Computed values

MgAg3Zn3 (P63/m)
functional: r²SCAN
volume: 15.9 Å³/atom